Compound & Space group & Case & Method & Result \\
\hline
Ti$_{4}$InSnC$_{2}$ (titanium indium tin carbide) & #187 & - & DFT-r2SCAN & lattice constant a 3.150 Å; lattice constant c 13.91 Å \\
CuNb$_{2}$CS$_{2}$ & #156 & substitutional Ta impurity at the Nb site (3-fold site), sublattice concentration 1/8 & DFT-r2SCAN & substitution energy 0.12 eV \\
Au4Al & I4/m & (001) surface, 9.5 Å film & EAM (force field) & surface energy 1.12 J/m² \\
HgCd$_{4}$Se$_{2}$Te$_{3}$ (010) & #160 & film 9.0 angstroms in thickness & DFT-r2SCAN & ionization potential 5.60 eV \\